Computed values

Calculations on YCu4Zn2 (I4/mmm) with r²SCAN+SOC yield a theoretical bandgap energy of 0.00 eV.

With PBEsol, we obtain for ordered In2Se0.75S0.25 (Cm) a theoretical bandgap energy of 0.00 eV.

Calculations on a (010)-oriented intermetallic CsRbTlBi surface (Imm2) (12.5 Å thin film) with HSE06 yield a theoretical bandgap energy of 0.41 eV.

With HSEsol, we obtain for the (010) surface plane of iron niobium oxide (Fe2Nb2O7) (C2/m) (4.0 Å thin film) a theoretical bandgap energy of 2.61 eV.

With r2SCAN, we obtain for a (101)-oriented intermetallic Co2Pt3Cu surface (P4/mmm) (7.8 Å thin film) a theoretical bandgap energy of 0.00 eV.

With LDA, we obtain for barium tin telluride (Ba2SnTe3) (C2/c) a theoretical bandgap energy of 1.69 eV.

Calculations on intermetallic Zr3Ru2NiGa3 (P-62m) with PBEsol yield a theoretical bandgap energy of 0.00 eV.

With HSEsol, we obtain for intermetallic ScPt5Zn4 (P4/mmm) a theoretical bandgap energy of 0.00 eV.

Calculations on ordered Al0.5Ga1.5SeSTe (P1) with HSE06 yield a theoretical bandgap energy of 2.77 eV.

Calculations on intermetallic RuRh3 (Pm-3m) with HSE06 yield a theoretical bandgap energy of 0.00 eV.

With r2SCAN, we obtain for a (010) film of CaPb2Te3 (about 10 Å thick, with Ba for the outermost Ca) a theoretical bandgap energy of 1.20 eV.

With HSE06, we obtain for SnGeBi2Se5 (Cm) a theoretical bandgap energy of 0.54 eV.